Computed values

With PBE, we obtain for HLi4P [#88] a calculated band gap Eg of 1.19 eV. Calculations on Ni3PtSi4 [#6] (+0.5% biaxial strain in the (001) plane) with PBEsol yield a V/N of 12.7 Å³ per atom. Measurements on CdS (sphalerite, F-43m) at ambient pressure find a band gap of 2.42 eV (298 K). Calculations on cubic cadmium monosulfide [#216] (at 2 GPa) with GW (G0W0@PBE) yield a calculated Eg^dir of 2.011 eV. Calculations on Ag2Hg [#191] with PBE yield an E_form of 0.09 eV/atom. Calculations on TiWN [P31m] (-2.4% biaxial strain in the (0001) plane) with LDA yield a N(E) within ~0.2 eV of EF of 0.409 states/eV per atom. With rev-vdW-DF2, we obtain for Cr2SSe [#99] an E_form of -0.43 eV/atom. With PBEsol, we obtain for TaPdGe [P-62m] (remark: doubtful: it includes the strain energy of another functional's geometry) an E_form of -0.38 eV/atom. Calculations on Ag3Cu3Sb2 [#25] with RPBE (remark: doubtful: it includes the strain energy of another functional's geometry) yield an E_form of 0.19 eV/atom. With TPSS, we obtain for Sc2InGaO6 [P-6m2] an E_form of -2.60 eV/atom. Calculations on C2GeSi [#187] (-2.25% biaxial strain in the (10-10) plane, other dimensions held) with rev-vdW-DF2 yield a min. optical phonon freq. at Γ (imag. as negative) of 44.92 cm^-1. With LDA, we obtain for rock salt indium mononitride [#225] a relative energy vs. the wurtzite polymorph of 161.7 meV atom⁻¹. With LDA, we obtain for BaBeTe2 [#156] a V/N of 33.8 Å³ per atom. Calculations on As4CdGa4S [#160] with r2SCAN yield a unit-cell parameter a of 4.021 Å, a cell parameter along the c axis of 49.76 Å, a density of 5.171 g/cc and an average distance from each atom to its closest neighbor of 2.437 Å. With rigid-ion Morse (force field), we obtain for MgO2Zn [#26] a relative energy E_rel (reference: P3m1 ordering) of -1.282 meV atom⁻¹. With SevenNet-l3i5 (machine-learned potential), we obtain for AlGa3P4 [#156] an E_form of -0.47 eV/atom. With PBE, we obtain for HfO8SiZr2 [#119] a calculated Eg^dir of 4.353 eV.